- CaO8P2Sr2 (space group R-3m): DFT-r2SCAN B_0 101 GPa
- AlHf4N3 (space group P63/mmc): DFT-r2SCAN CIE L* 84, a* value -4, b* value 3, CIELAB chroma C* 5
- CsPaTe2 (space group R-3m): r²SCAN+rVV10 NN Pa–Te separation 3.15 angstrom, NN Cs–Te separation 3.75 angstrom
- CoSeO3·2H2O (space group P21/c): r²SCAN+U Co 3d orbital occupancy per atom 7.2, centroid of the occupied Co 3d PDOS (E_VBM = 0) -2.27 eV, H 1s orbital occupancy per atom 0.4, centroid of the occupied H 1s PDOS (E_VBM = 0) -7.75 eV, Se 4p orbital occupancy per atom 2.1, centroid of the occupied Se 4p PDOS (E_VBM = 0) -5.06 eV